First-principles data

1. CoScBN (P4/nmm): DFT (PBEsol) E_f -1.20 eV per atom
2. Sn8Rh4La3Ca (Cm): DFT (PBEsol) E_f -0.78 eV per atom